Computed values

crystal  case  theory  remark  result
polar orthorhombic HfO₂(111) thin film (space group Pca2_1) with platinum (111) top and bottom electrodes shorted together  6 cation layers thick, fcc Pt strained to match the film, abrupt interfaces, single domain, polarization referenced to cubic fluorite  HSE06 band edges on the r²SCAN+rVV10 line-up  this method missed its lab check; an electrode reconstructed  EC − EF at the interface that the polarisation points away from 3.10 eV; electron barrier Φe at the interface with positive bound polarization charge 3.22 eV; p-type SBH (polarization away from the interface) 3.03 eV; p-type Schottky barrier with polarisation pointing towards the interface 2.91 eV
amorphous SiO₂ film surface with an areal OH density of 4.1/nm²  reaction O-H* + Ru(EtCp)2 → O-Ru(EtCp)* + EtCpH (Ru(EtCp)2 = bis(ethylcyclopentadienyl)ruthenium) at a full inhibitor layer of (diethylamino)trimethylsilane (bound by SiMe3(NEt2) + H* → SiC3H9* + C4H11N; 2.8 per nm²), less one molecule per cell,, 1.45 nm² supercell, gas pressure 10 Pa  transition-state theory on rev-vdW-DF2//r²SCAN+rVV10  not checked against measurements; one patch of a glass that a learned potential made; the slab has a lower form; with estimated vibrations  log10(r_net / s⁻¹) per site at 150 °C, competing reactions neglected -23.7; log10(r_net / s⁻¹) per site at 250 °C, competing reactions neglected -19.8; log10(r_net / s⁻¹) per site at 350 °C, competing reactions neglected -17.1
the gas-phase ion-pair formation e⁻ + SiF2(OEt) → SiF(OEt)⁺ + F⁻ + e⁻  -  r²SCAN-D4//ωB97X-D3(BJ)  not checked against measurements  thermochemical reaction threshold ΔE(0 K) 10.50 eV
CHNH₂(a) → NH₂(a) + CH(a) at the Si-terminated TaSi₂(101̄2) surface  -  rev-vdW-DF2  -  length of the breaking C-N bond in the transition state 1.98 Å; ν_imag of the transition state (magnitude, slab frozen) 464 cm-1; net adsorbate charge at the transition state from Bader analysis -1.48 e; E_ZPE(TS) − E_ZPE(IS) -0.07 eV
gaseous Nb(CF3)Cl4  -  PBE0-D3(BJ)  -  molecular dipole 1.68 D; highest occupied molecular orbital (HOMO) energy -8.92 eV; calculated frontier orbital energy gap 4.75 eV; ZPE correction to the electronic energy 50.4 kJ/mol; S⦵(298 K) 460 J/(mol K); calculated harmonic wavenumber of the strongest IR absorption band 1167 cm-1
gas-phase reaction MoCl5 + B(OH)(OSiH3)2 → Mo(OB(OSiH3)2)Cl4 + HCl  second reactant: a molecular model of boron's hydroxyl; surface modeled: silica  ωB97M-V//ωB97X-D3(BJ)  not checked against measurements  H(TS) − H(separated reactants) at 298 K on the doublet (S = 1/2) surface 22.9 kJ/mol
polar o-HfO₂ with 12.5% of the cations replaced by Ce  one Hf₂₈Ce₄O₆₄ quasi-random supercell as a single-domain (001) film, equibiaxial strain of 0%, Voigt axes set with 1 on the long axis and 3 on the polarization vector counted from the fluorite structure  DFT (r2SCAN)  not checked against measurements  stiffness tensor element c11 351 GPa; stiffness tensor element c22 395 GPa; stiffness tensor element c33 391 GPa; stiffness tensor element c23 137 GPa; stiffness tensor element c13 112 GPa; stiffness tensor element c12 141 GPa
gas-phase ion-pair formation e⁻ + Si(NMe2)3 → Si(NMe2)2⁺ + NMe2⁻ + e⁻  -  ωB97M-V//ωB97X-D3(BJ)  not checked against measurements  thermochemical reaction threshold ΔE(0 K) 8.97 eV
Sc single atom on pristine 1T-phase PtS₂ monolayer, free-standing  adsorption configuration, supercell of 48 atoms excluding the adatom  r²SCAN+rVV10  -  E_HOMO − E_vac (atom side) -5.27 eV; lowest unoccupied molecular orbital (LUMO) energy with respect to the vacuum on the atom's side of the sheet -4.77 eV
an isolated pair of neutral Sc and Sb atoms  lowest electronic state found, relative to the separate atoms  scalar-relativistic ωB97M-V  not checked against measurements  interatomic potential at 1.2 Å 78.22 eV; interatomic potential at 1.3 Å 52.95 eV; interatomic potential at 1.4 Å 35.63 eV; interatomic potential at 1.5 Å 23.97 eV; interatomic potential at 1.6 Å 16.05 eV; interatomic potential at 1.8 Å 6.496 eV
interstitial fluorine in amorphous indium gallium oxide (In:Ga = 1:2)  average over sites, Fermi energy at the conduction band bottom, with respect to ½F₂  hybrid DFT (HSE06)  a learned potential made the glass; not checked against measurements  defect formation energy E^f[X^q] for q = -1 -3.19 eV
amorphous Ta₂O₅ film surface with an areal OH density of 4.7/nm²  reaction O-H* + Hf(NMe2)4 → O-Hf(NMe2)3* + HNMe2 (Hf(NMe2)4 = tetrakis(dimethylamido)hafnium) at a full inhibitor layer of ethanol (bound by EtOH + OH* → C2H5O* + H2O; 4.7 per nm²), less one molecule per cell,, lateral cell area: 1.27 nm²  ωB97M-V//r²SCAN+rVV10  not checked against measurements; one patch of a glass that a learned potential made; the slab has a lower form  E(adsorbed products) − E(separated reactants) -2.46 eV; energy of the separated products relative to the separated reactants -2.14 eV
NbCp(CO)3 adsorbed on Si-terminated NbSi2(10-12)  -  r²SCAN+rVV10//rev-vdW-DF2  the same calculation in rev-vdW-DF2 missed its lab check; the surface itself rearranges  formation energy relative to Nb(s), CH₄(g), H₂O(g) and H₂(g) 9.94 eV
CH3NH2 adsorbed on Ru(10-11)  -  RPBE//rev-vdW-DF2  the same calculation in rev-vdW-DF2 missed its lab check  surface binding energy of the adsorbate, Eb (negative if bound) -0.74 eV; E_form (ref. CH₄(g), NH₃(g), H₂(g)) 0.42 eV
ZnO (P63mc) with Sb on 6.25% of the Zn sites (2.6×10²¹ cm⁻³)  periodic array of neutral dopants, at the undoped r2SCAN lattice, site symmetry 1, no spin-orbit coupling  LAK on r²SCAN geometries  the same calculation in HSE06 missed its lab check; another form is close in energy, and other methods may prefer it; the mass is rough, as the band is strongly mixed  optical m* for n-type carriers 0.741 m₀; unscreened plasma frequency 2.22 eV
a-In–Ga–Zn–O with cation ratio In:Ga:Zn = 10:1:1  O atom (of a hydroxyl; neighbours Zn at 1.98 Å (which has 5 O), Zn at 2.11 Å (4 O), In at 2.28 Å (5 O); H at 0.994 Å; 0.99 Å from the defect) at an O vacancy holding two H (charge +2; as one H on metal and a hydroxyl; the missing O was bonded to 2 In, 1 Ga and 1 Zn; nearest metals In at 2.1 Å, Zn at 2.2 Å, In at 2.2 Å, Ga at 2.4 Å and Ga at 3.7 Å)  DFT (r2SCAN)  not checked against measurements; a learned potential made the glass; without the cell's charged background, about 0.2 eV higher per unit of positive charge; with the core hole its sign may differ  initial-state O 1s core-level binding energy shift relative to the O average in the defect-free film 0.42 eV; change in the atom's initial-state O 1s binding energy on introducing the defect 0.96 eV